Within r2SCAN, the (110) surface of TaW (space group Pm-3m) (6.9 Å film) is found to have a N(E) within ~0.2 eV of E_F of 0.878 states/eV per atom.

the ordered Sn0.5Ge0.5(11-20) surface (space group R-3m, rhombohedral) (8.8-Å-thick slab passivated with hydrogen) was studied in PBE, where its EA equals 4.26 eV.

The (010) surface of In3Al2GaN6 (space group Cm) (10.0 Å film) was studied in PBE0@PBE, where its E_vac − E_VBM equals 6.41 eV.

An isolated sheet of CrSiTe3 (space group R-3, rhombohedral) (1L nanosheet) was studied in PBE (remark: doubtful: it includes the strain energy of another functional's geometry), where its formation energy per atom equals -0.18 eV atom⁻¹.

Neutral Vac_Si (site 2 of 5) in ordered Ge0.125Si0.875 (space group C2/m, monoclinic) (supercell size: 32 atoms) was studied in mBJ, where its calculated highest occupied to lowest unoccupied eigenvalue gap equals 0.000 eV.

Within HSE03, InGaSe2 (space group R3m) is found to have a calculated band-gap energy of 0.82 eV.

Within PBEsol, a (110) slab of PdAu (≈10-Å-thick layer, film plane {100} in the underlying cubic frame, outermost Au exchanged for Ag) is found to have a workfunction of 4.95 eV.

Within HSE06, HfZrGe2O8 (space group P422, tetragonal) is found to have a calculated band-gap energy of 5.46 eV.

CrTaO4 (space group Cmmm, orthorhombic) was studied in PET-OMat-S (machine-learned potential), where its V/N equals 11.3 Å³ per atom.

Within PBEsol, I_Te (site 2 of 3) in Cd5HgS3Te3 (space group P3m1, trigonal) (1 out of 9) is found to have a calculated highest occupied to lowest unoccupied eigenvalue gap of 0.000 eV.

Within PBE, Sb_Te (next to 2 Cd and 2 Hg) in CdHgSTe (space group P2, monoclinic) (1 out of 6) is found to have a lattice parameter a of 7.827 Å, a length of lattice vector b of 4.267 Å, a unit-cell edge length c of 10.08 Å, an average distance from the dopant site to its 4 nearest neighbors of 2.869 Å and a per-atom volume change ΔV/V_0 of -0.799 %.

A neutral Li vacancy in chalcopyrite LiInTe2 (space group I-42d) (32-atom cell) was studied in HSE06, where its calculated maximum gap around the Fermi energy equals 1.996 eV, its calculated highest occupied to lowest unoccupied eigenvalue gap equals 0.000 eV, its total spin moment m_s of the cell equals 0.999 μ_B and its maximum site-projected spin moment equals 0.119 μ_B. Experimentally, undoped LiInTe2 (tetragonal, I-42d) has a band gap of 1.5 eV (direct).

Neutral Se_Te in WMoSe3Te (space group P3m1, trigonal) (24-site supercell, all Δμ = 0 relative to the elemental phases) was studied in SevenNet-0+D3(BJ) (machine-learned potential), where its defect formation enthalpy ΔH_f equals -0.86 eV.

Within PBE, Zr_Ti in ordered Hf0.5Ti0.5C (space group R-3m, rhombohedral) (1 out of 7) is found to have a N(E) within ~0.4 eV of E_F of 0.162 states/eV per atom.

Within PET-MAD-S 1.6 (machine-learned potential), ordered Ga0.125Al0.875 (space group R-3m, rhombohedral) is found to have a V/N of 16.0 Å³ per atom.

PbMg5TeSSe4 (space group Cm) was studied in B3LYP (remark: doubtful: it includes the strain energy of another functional's geometry), where its mixing enthalpy with respect to Cm PbMg5S2Se4 and Cm PbMg5Te2Se4 equals 14.98 meV atom⁻¹.